DFT results

DFT-LDA run on rhombohedral Ti2CN (R-3m), neutral Ti vacancy (VTi), under +1.5% of biaxial strain in the (0001) plane ({111} on the underlying cubic axes), 28-atom cell finished: mean outward NN displacement Δr around the defect = 0.083 Å, greatest distance moved by any host atom = 0.103 Å
DFT (PBEsol) run on PtPdSi (Amm2), neutral Pd-on-Si antisite (next to 4 Pd and 5 Pt), 36-atom cell finished: mean outward NN displacement Δr around the defect = 0.129 Å, greatest distance moved by any host atom = 0.215 Å
DFT (PBEsol) run on rhombohedral RbLaS2 (R-3m), neutral La vacancy (VLa), 28-atom cell finished: mean outward NN displacement Δr around the defect = 0.267 Å, greatest distance moved by any host atom = 0.275 Å
DFT-LDA run on orthorhombic PbGeO4 (Pmn2_1), neutral Ge vacancy (VGe), 24-atom cell finished: mean outward NN displacement Δr around the defect = 0.106 Å, greatest distance moved by any host atom = 0.323 Å
PBE+D3(BJ) run on BiSb3SeTe5 (Cm), neutral Te vacancy (site 4 of 5), 30-atom cell finished: mean outward NN displacement Δr around the defect = -0.154 Å, greatest distance moved by any host atom = 0.256 Å
r2SCAN meta-GGA run on wurtzite AlAs, neutral As on the Al site (AsAl), 36-atom cell finished: mean outward NN displacement Δr around the defect = 0.137 Å, greatest distance moved by any host atom = 0.140 Å
DFT (PBEsol) run on rhombohedral ordered Sc0.6Al0.4N (R-3m), neutral N vacancy (VN) (site 3 of 3), 40-atom cell finished: mean outward NN displacement Δr around the defect = 0.063 Å, greatest distance moved by any host atom = 0.078 Å
DFT (PBE) run on rhombohedral ordered Hf0.5Ti0.5C (R-3m), neutral C vacancy (VC), 28-atom cell finished: mean outward NN displacement Δr around the defect = 0.095 Å, greatest distance moved by any host atom = 0.135 Å
DFT-LDA run on Zr2AlC MAX phase (P6_3/mmc), neutral Zr vacancy (VZr), 32-atom cell finished: mean outward NN displacement Δr around the defect = 0.134 Å, greatest distance moved by any host atom = 0.164 Å
r2SCAN meta-GGA run on orthorhombic ordered Mg0.5Cd0.5Se0.75Te0.25 (Pmm2), neutral Cd on the Te site (CdTe), 32-atom cell finished: mean outward NN displacement Δr around the defect = -0.048 Å, greatest distance moved by any host atom = 0.843 Å
DFT (PBEsol) run on tetragonal ordered Sn0.2Si0.8C (I-4), neutral Si vacancy (VSi), 30-atom cell finished: mean outward NN displacement Δr around the defect = 0.210 Å, greatest distance moved by any host atom = 0.230 Å
DFT (PBEsol) run on tetragonal ordered Hf2TiSi0.5Ge0.5O8 (P-4m2), neutral Ti on the Hf site (TiHf) (site 1 of 3), 24-atom cell finished: mean outward NN displacement Δr around the defect = -0.034 Å, greatest distance moved by any host atom = 0.052 Å
DFT (PBE) run on tetragonal ordered Hf0.5Ti0.5SiO4 (I-4m2), neutral Hf on the Si site (HfSi) (site 2 of 2), 36-atom cell finished: mean outward NN displacement Δr around the defect = 0.209 Å, greatest distance moved by any host atom = 0.487 Å
DFT (PBEsol) run on LiAg3O2 (Ibam), neutral Li vacancy, 24-atom cell finished: mean outward NN displacement Δr around the defect = 0.201 Å, greatest distance moved by any host atom = 0.268 Å
DFT (PBE) run on monoclinic ordered Zr0.5Ti0.5PtSi2 (Pm), neutral Si vacancy (VSi) (site 1 of 4), 32-atom cell finished: mean outward NN displacement Δr around the defect = -0.045 Å, greatest distance moved by any host atom = 0.308 Å
DFT (PBE) run on orthorhombic ordered Mg0.75Zn0.25F2 (Pmmm), neutral F vacancy (VF) (site 2 of 4), 36-atom cell finished: mean outward NN displacement Δr around the defect = -0.088 Å, greatest distance moved by any host atom = 0.165 Å
DFT (PBEsol) run on trigonal ordered MgS0.875Se0.125 (P3m1), neutral Mg vacancy (VMg) (site 8 of 8), 48-atom cell finished: mean outward NN displacement Δr around the defect = 0.052 Å, greatest distance moved by any host atom = 0.087 Å
r2SCAN+D3(BJ) run on Hf2SSe2Te (P3m1), neutral Se-on-Te antisite, 24-atom cell finished: mean outward NN displacement Δr around the defect = -0.038 Å, greatest distance moved by any host atom = 0.038 Å
r2SCAN+D3(BJ) run on trigonal ordered MoS0.25Se1.75 (P3m1), neutral Se on the Mo site (SeMo) (site 4 of 4), 36-atom cell finished: mean outward NN displacement Δr around the defect = 0.140 Å, greatest distance moved by any host atom = 0.208 Å
r2SCAN meta-GGA run on ZnAl2Se4 (I-4), neutral Zn vacancy, 35-atom cell finished: mean outward NN displacement Δr around the defect = -0.081 Å, greatest distance moved by any host atom = 0.093 Å
DFT (PBEsol) run on orthorhombic ordered Ga1.5Al0.5NAs (Cmm2), neutral N vacancy (VN), 32-atom cell finished: mean outward NN displacement Δr around the defect = 0.008 Å, greatest distance moved by any host atom = 0.454 Å
DFT (PBE) run on MgZn4O5 (R-3m), neutral Mg vacancy, 40-atom cell finished: mean outward NN displacement Δr around the defect = 0.149 Å, greatest distance moved by any host atom = 0.152 Å
DFT (PBEsol) run on SiGe (Cm), neutral Si vacancy (site 5 of 5), 30-atom cell finished: mean outward NN displacement Δr around the defect = -0.341 Å, greatest distance moved by any host atom = 0.362 Å
DFT (PBEsol) run on Ni2P (P-62m), neutral Ni vacancy (4-fold site), 27-atom cell finished: mean outward NN displacement Δr around the defect = -0.085 Å, greatest distance moved by any host atom = 0.130 Å